formula & system & theory & remark & E − E(Si on surface) [eV] \\
\hline
subsurface interstitial Si under the Al-terminated γ-TiAl(110) surface & indices of the four-atom cell, 1.5 Si atoms/nm², most stable site 2.15 to 5 Å deep & rev-vdW-DF2 & this method missed its lab check on pure metals; a whole plane shifted sideways, so it may depend on the slab's size; metastable, as a structure with a displaced host atom lies over 1 eV lower; reference state: metastable, as a structure with a displaced host atom lies lower & 2.86 \\